Simulation summary

## TiN(111) covered by a complete O layer continuing the N sublattice, with H on one third of the O atoms, reaction O-H* + Ru(EtCp)2 → O-Ru(EtCp)* + EtCpH (Ru(EtCp)2 = bis(ethylcyclopentadienyl)ruthenium), lateral cell area: 0.93 nm²
r2SCAN+rVV10 results
remark: not checked against measurements
reaction energy from the separated reactants to the adsorbed products: 0.57 eV
reaction energy to the fully separated products, referenced to the separated reactants: 0.97 eV
byproduct desorption energy, E_des: 0.40 eV

## reaction Rh(acac)3* → Rh(CH3C(O)CHC(CH2)O)(acac)2* + H* on Rh(111) precovered with 23.5 B per nm², 1.57 nm² cell, acac: acetylacetonate
rev-vdW-DF2 results
remark: this method puts whole depositions too far uphill; the surface itself rearranges; the layer rearranges into a higher form than its reference, and a lower one may exist; the layer has a lower arrangement that the search missed; the search may have missed a lower arrangement of the layer
reaction energy relative to isolated adsorbed species, without coadsorbate interactions: -3.03 eV

## Si(100)(2×1) with two F atoms per dimer (one on each Si), etch step (*Si)2(*SiF)CF + F2(g) → (*Si)2CF2 + *SiF2 (F2 breaking the C-Si dimer bond; C in place of the reacting Si atom), periodic slab with a lateral area of 1.18 nm²
HSE06-D3(BJ)//r2SCAN+rVV10 results
remark: not checked against measurements
E_rxn (product minus isolated reactants): -6.96 eV

## elementary step SiCl3* + * → SiCl2* + Cl* on Ru(0001)
rev-vdW-DF2 results
remark: not checked against measurements
reaction energy relative to isolated adsorbed species, without coadsorbate interactions: -0.85 eV

## OH-terminated a-MoO3 (4.1 OH/nm²) as a model for molybdenum native oxide, reaction Hf(NMe2)4 → Hf(NMe2)3* + NMe2* (Hf(NMe2)4 = tetrakis(dimethylamido)hafnium) at a full inhibitor layer of butanethiol (bound by BuSH + OH* → C4H9S* + H2O; 4.1 per nm²), less one molecule per cell,, lateral cell area: 1.46 nm²
optB88-vdW//r2SCAN+rVV10 results
remark: not checked against measurements; in the adsorbed product the ligand only bridges to the surface; one patch of a glass that a learned potential made
reaction energy from the separated reactants to the adsorbed products: -1.29 eV

## surface reaction SiH3* → SiH2* + H* on the Si-terminated PtSi(011) surface (axes b < a < c)
optB88-vdW//rev-vdW-DF2 results
remark: not checked against measurements
reaction energy relative to isolated adsorbed species, without coadsorbate interactions: -0.21 eV

## elementary step BHBr2* + * → BHBr* + Br* on W(110)
RPBE//rev-vdW-DF2 results
remark: not checked against measurements
reaction energy relative to isolated adsorbed species, without coadsorbate interactions: -1.08 eV

## methylated amorphous SiO2 (a model of SiOCH), with 2.8 Si-CH3 and 1.4 OH per nm², reaction [C2H3O2]* + RuCp2 → C5H5* + [C2H3O2]Ru(C5H5) (RuCp2 = bis(cyclopentadienyl)ruthenium) at a full inhibitor layer of acetic acid (bound by AcOH + OH* → C2H3O2* + H2O; 0.7 per nm²), 1.45 nm² cell
rev-vdW-DF2//r2SCAN+rVV10 results
remark: not checked against measurements; one patch of a glass that a learned potential made; the slab may have a lower form
reaction energy to the fully separated products, referenced to the separated reactants: 2.68 eV

## *SiBr2I → *SiBr2 + *I on t-MoSi2(112) (tetragonal phase, Si-terminated)
RPBE//rev-vdW-DF2 results
remark: not checked against measurements
reaction energy relative to isolated adsorbed species, without coadsorbate interactions: -0.30 eV

## SiF3N(CH3)2* dissociation into SiF2N(CH3)2* and F* on the Si-terminated C49-TiSi2(021) surface (a < c < b)
RPBE//rev-vdW-DF2 results
remark: not checked against measurements
reaction energy relative to isolated adsorbed species, without coadsorbate interactions: 0.22 eV

## amorphous Al2O3 with 7.2 OH per nm², reaction O-H* + SiMe3Cl → O-SiMe3* + HCl (SiMe3Cl = chlorotrimethylsilane), 1.11 nm² cell
HSE06-D3(BJ)//r2SCAN+rVV10 results
remark: not checked against measurements; one patch of a glass that a learned potential made; other bonds change too; the slab has a lower form
reaction energy from the separated reactants to the adsorbed products: -0.81 eV
reaction energy to the fully separated products, referenced to the separated reactants: -0.47 eV
byproduct desorption energy, E_des: 0.35 eV

## elementary step CHNH2* + * → CNH2* + H* on Ir(111)
optB88-vdW//rev-vdW-DF2 results
remark: not checked against measurements
reaction energy relative to isolated adsorbed species, without coadsorbate interactions: -0.22 eV

## non-crystalline Si3N4 with 4.3 surface NH2 and 4.3 surface NH per square nanometer, reaction N-H* + Ru(EtCp)(dmpd) → N-Ru(EtCp)* + Hdmpd (Ru(EtCp)(dmpd) = (2,4-dimethylpentadienyl)(ethylcyclopentadienyl)ruthenium) at a full inhibitor layer of acetic acid (bound by AcOH + NH2* → C2H3O2* + NH3; 4.3 per nm²), lateral cell area: 1.16 nm²
optB88-vdW//r2SCAN+rVV10 results
remark: not checked against measurements; its edge-sharing tetrahedra may be unusually reactive; one patch of a glass that a learned potential made; the slab has a lower form
reaction energy from the separated reactants to the adsorbed products: 0.13 eV
reaction energy to the fully separated products, referenced to the separated reactants: 1.26 eV

## dissociation of adsorbed CH3OH into adsorbed CH3O and H on CH2CHCH2-precovered Mo(110) (2.7 CH2CHCH2 per nm²), simulation cell of 1.12 nm² in the surface plane
optB88-vdW//rev-vdW-DF2 results
remark: not checked against measurements
reaction energy relative to isolated adsorbed species, without coadsorbate interactions: -1.60 eV

## loss of one H atom from adsorbed CH3CH2CH3 to the Al/Ir-terminated IrAl(110) surface, leaving CH3CH2CH2* and H*
rev-vdW-DF2 results
remark: not checked against measurements
reaction energy relative to isolated adsorbed species, without coadsorbate interactions: -0.06 eV

## Si(001)-(2×1)-Cl surface, reaction SiH4(g) + Cl* → SiH3* + HCl(g) (exchange with a surface group; the two bonds swap partners) at a surface Ge atom next to Si, 2.36 nm² slab cell
ωB97M-V//r2SCAN+rVV10 results
remark: not checked against measurements; other bonds change too
reaction energy with both reactants and products at infinite separation: 0.18 eV
reaction energy ΔE, separated reactants → adsorbed products (before desorption): 0.25 eV

## splitting of adsorbed CH3 into adsorbed CH2 and one hydrogen adatom on the silicon-terminated (210) face of HfSi (axis lengths b < c < a)
optB88-vdW//rev-vdW-DF2 results
remark: not checked against measurements
reaction energy relative to isolated adsorbed species, without coadsorbate interactions: -0.16 eV

## reaction Co(C2H5)Cl* + H* → CoCl* + C2H6* on the Co(0001) surface
r2SCAN+rVV10//rev-vdW-DF2 results
remark: this method puts whole depositions too far uphill
reaction energy relative to isolated adsorbed species, without coadsorbate interactions: 0.21 eV

## dissociation of adsorbed CH3CC into CH2CC* and H* on Al-terminated Al3Ti(110)
r2SCAN+rVV10//rev-vdW-DF2 results
remark: not checked against measurements
reaction energy relative to isolated adsorbed species, without coadsorbate interactions: 0.32 eV

## amorphous organosilicate dielectric (SiCOH) averaging 0.67 methyl groups per silicon atom (simulated as Si27C18O45H54), reaction Si-CH3 + H2 → Si-H + CH4 of one molecule with one Si-CH3 bond, attack on Si bonded to 3 O and 1 C, cleaving one typical 1.83 Å bond to C that carries 3 H and 1 Si, at 109°, 110° and 113° to that bond
PBE0-D3(BJ) on r2SCAN+rVV10 geometries results
remark: the same calculation in r2SCAN+rVV10 missed its lab check on reaction energies; the glass is a bond-switching model
reaction energy E_rxn (w.r.t. the isolated molecule and bare glass, by-product outgassed, negative if downhill): -0.05 eV

## a-HfO2 slab with 6.7 surface OH per nm², reaction O-H* + HfCp2Me2 → O-Hf(C5H5)Me2* + CpH (HfCp2Me2 = bis(cyclopentadienyl)dimethylhafnium) at a full inhibitor layer of bis(dimethylamino)dimethylsilane (bound by SiMe2(NMe2)2 + H* → SiC4H12N* + C2H7N; 1.7 per nm²), less one molecule per cell,, lateral cell area: 1.19 nm²
optB88-vdW//r2SCAN+rVV10 results
remark: not checked against measurements; includes a rearrangement of the surface; one patch of a glass that a learned potential made
reaction energy from the separated reactants to the adsorbed products: -1.16 eV

## the reaction Al(acac)Cl2* → Al(acac)Cl* + Cl* on Al/Rh-terminated RhAl(110), acac: acetylacetonate
RPBE//rev-vdW-DF2 results
remark: this method puts whole depositions too far uphill
reaction energy relative to isolated adsorbed species, without coadsorbate interactions: -0.28 eV

## bare Cu(111), reaction AlMe3 → AlMe2* + Me* (AlMe3 = trimethylaluminium) at a full inhibitor layer of butanethiol (bound by BuSH → C4H9S* + ½ H2; 6.1 per nm²), less one molecule per cell,, 1.48 nm² cell
optB88-vdW//r2SCAN+rVV10 results
remark: not checked against measurements
reaction energy from the separated reactants to the adsorbed products: -0.01 eV

## hydroxylated ZrO2(-111) in the monoclinic phase, with 4.5 bridging OH/nm², reaction O-H* + HfCl4 → O-HfCl3* + HCl, lateral cell area: 1.33 nm²
ωB97M-V//r2SCAN+rVV10 results
remark: not checked against measurements
reaction energy from the separated reactants to the adsorbed products: -2.51 eV
reaction energy to the fully separated products, referenced to the separated reactants: -2.00 eV
byproduct desorption energy, E_des: 0.51 eV

## loss of one O atom from adsorbed CH3C(O)CHC(CH2)O to the Co/Si-terminated CoSi(100) surface, leaving CH3CCHC(CH2)O* and O*
RPBE//rev-vdW-DF2 results
remark: not checked against measurements
reaction energy relative to isolated adsorbed species, without coadsorbate interactions: 0.27 eV

## amorphous HfAl2O5, reaction Al-O + NH3 → Al-NH2 + H-O of one molecule with one Al-O bond, at one 1.8 Å bond picked for a low transition state, with the attacked Al bonded to 4 O, and the leaving O to 3 Al at angles of 120° and 131° to the bond
r2SCAN on r2SCAN+rVV10 geometries results
remark: the same calculation in r2SCAN+rVV10 missed its lab check on reaction energies; a learned potential made the glass; other bonds change too; the search is unsure in glasses with a metal; includes a lasting rearrangement of the glass
ΔEr with respect to the isolated gas molecule and the empty glass host (exothermic if < 0): 0.20 eV

## formation of cyclo[CH(SiCl)CHCHCHCH]* and Cl* from cyclo[CH(SiCl2)CHCHCHCH]* on the CoSi2(110) facet with Co/Si termination
rev-vdW-DF2 results
remark: not checked against measurements
reaction energy relative to isolated adsorbed species, without coadsorbate interactions: 0.20 eV

## reaction cyclo[CCHCHCHCH]* → cyclo[CCCHCHCH]* + H* on Al-terminated γ-TiAl(110)
rev-vdW-DF2 results
remark: not checked against measurements
reaction energy relative to isolated adsorbed species, without coadsorbate interactions: -1.07 eV

## unpassivated, adsorbate-free Si(001) surface, 2×1, reaction 2 As (top layer) → As2(g) + a dimer vacancy (desorption of a group V dimer) at the two atoms of one dimer (bare As and bare As), 2.36 nm² slab cell
r2SCAN+rVV10 results
remark: not checked against measurements; its electronic state is in doubt
E_rxn to fully separated products: 5.37 eV

## otherwise H-saturated 4H-SiC(0001), reaction C2H2(g) → C2H2* (addition to dangling bonds; one C atom bonds to each site) at two neighbouring top atoms (bare Si and bare Si), 0.98 nm² slab cell
ωB97M-V//r2SCAN+rVV10 results
remark: not checked against measurements; its electronic state is in doubt
energy change on going from the separated reactants to the product: -4.74 eV

## clean GaN (10-10), reaction Al (adatom) + Ga (top layer) → Al (top layer) + Ga (adatom) (an adatom's exchange into the top layer), 1.32 nm² slab cell
r2SCAN+rVV10 results
remark: not checked against measurements
energy of the products relative to the reactants: -1.68 eV

## decomposition of adsorbed MoO2(HCl)(NH) to adsorbed MoO2(NH) and HCl over the Mo/N-terminated (001) surface of β-Mo2N
r2SCAN+rVV10//rev-vdW-DF2 results
remark: this method puts whole depositions too far uphill
reaction energy relative to isolated adsorbed species, without coadsorbate interactions: -0.10 eV